r²SCAN gives rhombohedral SrTlB2O6 (No. 148) an enthalpy of formation of -2.15 eV atom⁻¹. rev-vdW-DF2 predicts that tetragonal CSe2 (No. 136) (remark: doubtful) has a mh* (harmonic average over directions) of 1.553 m0. BEEF-vdW predicts that tetragonal Nb3B2 (No. 127) (biaxial ε∥ = +2.4%, (001) plane) has a DOS near EF (about ±0.2 eV) of 0.283 states/eV per atom. r²SCAN+rVV10 predicts that rhombohedral AsSb2Te4 (No. 166) has a DOS near EF (about ±0.2 eV) of 0.504 states/eV per atom, an elastic stiffness coefficient c11 of 44.47 GPa, an elastic stiffness coefficient c12 of 54.33 GPa, an elastic stiffness coefficient c13 of 23.38 GPa, an elastic stiffness coefficient c33 of 35.65 GPa and an elastic stiffness coefficient c44 of 3.63 GPa. r²SCAN predicts that corundum-type Ti2O3 (No. 167) (uniaxial strain ∥ [1-100]: +3%, transverse dimensions constant) has a ⟨dNN⟩ of 2.033 Å, a smallest first-neighbour distance of oxygen of 2.028 Å and a distance from O to its farthest first-shell neighbor of 2.092 Å. HSE06 predicts that monoclinic FeBi2F8 (No. 12) has an enthalpy of formation of -2.48 eV atom⁻¹. PBEsol predicts that tetragonal Sc5Ag4Zn (No. 123) (-1.5% uniaxial deformation along [110]) (remark: doubtful) has an E(ε) − E(0) of 1.199 meV/atom. HSE06 gives triclinic SnC2N2O2 (No. 2) a computed bandgap of 4.11 eV.